DFT results

Calculations on the (100) face of ZrTi2In5 (I4/mmm) (6.4-Å-thick slab) with HSEsol yield an average DOS within approximately ±0.2 eV of the Fermi level of 0.707 states/eV per atom.

With DFT (PBEsol), we obtain for Mn3CoSe4 (P-43m) (remark: not the ground state; doubtful) a formation energy per atom of -0.24 eV per atom.

Calculations on the (001) face of VMoTaO6 (P-42_1m) (17.1-Å-thick slab) with HSE06 hybrid DFT (remark: doubtful) yield a calculated band gap E_g of 0.28 eV.

With r2SCAN meta-GGA, we obtain for Co4Pt4Ni5Rh (Pm) (remark: doubtful: it includes the strain energy of another functional's geometry) a formation energy referenced to the R3m phases of Co2Pt2Ni3 and Co2Pt2Rh3 of -7.47 meV/atom.